Calculated properties

1. palladium diphosphide (Pa$\bar{3}$, #205), Ag$_{\mathrm{Pd}}$ center, doped with 12.5% silver: r2SCAN unit cell dimension a 5.776 angstrom, average nearest-neighbor distance at the 6-coordinate dopant site 2.493 angstrom, volume change per atom 2.046 %
2. FeHf$_{6}$Se$_{2}$ (P31m, #157): PBEsol+DMFT largest long-lived d-shell local moment in the paramagnetic state 0.238 μB, maximum equal-time d-shell moment 1.741 μB
3. Al$_{2}$BaS$_{2}$Se$_{2}$ (Cccm, #66), Li$_{\mathrm{i}}^{0}$ center, 42-site supercell: PBEsol+D3(BJ) total spin magnetic moment of the cell 1 μB, maximum atom-resolved spin moment 0.050 μB
4. fergusonite lutetium niobate (C2/c, #15), As$_{\mathrm{O}}$ center (4-fold site), substituted fraction x = 1/16: HSE06 theoretical largest energy gap near the Fermi level 1.643 eV, theoretical gap between the highest occupied and lowest unoccupied levels 1.643 eV, total spin magnetic moment of the cell 1 μB, maximum atom-resolved spin moment 0.412 μB
5. BaIn$_{2}$Te$_{4}$ (Cccm, #66): SOGGA theoretical largest energy gap near the Fermi level 1.018 eV, theoretical gap between the highest occupied and lowest unoccupied levels 1.018 eV
6. Pb$_{2}$SSnTe$_{2}$ (Cm, #8): HSE03 theoretical E$_{g}$ 0.48 eV
7. BaRuV2O8 (P-3m1), (10-10) surface, 4.8 Å film: MACE-MPA-0 (machine-learned potential) surface energy γ 1.02 J/m²
8. CaCoNi2Ga4 (R-3m): r2SCAN+rVV10 density of states within about 0.2 eV of the Fermi energy 0.500 states/eV per atom
9. MgCd3S2Se2 (Fmm2), As substituting for S, 1 in 8: r2SCAN unit cell dimension a 8.501 angstrom, unit-cell parameter b 8.525 angstrom, c 11.75 angstrom, average nearest-neighbor distance at the 4-coordinate dopant site 2.616 angstrom, volume change per atom 0.914 %
10. (110)-oriented potassium peroxide surface (Cmce, #64), d$_{slab}$ = 4.8 Å: r2SCAN+D3(BJ)-ATM surface energy γ 0.47 J/m²
11. Co2PdNi (P3m1): r2SCAN unit cell dimension a 2.580 angstrom, c 16.55 angstrom
12. GaIrY (Pnma, #62): SCAN+rVV10 density of states within about 0.4 eV of the Fermi energy 0.576 states/eV per atom